Computed values

PET-MAD-S 1.6 (machine-learned potential) predicts that copper zinc arsenide (CuZnAs) (space group F-43m, #216) has a V/N of 16 Å^3/atom.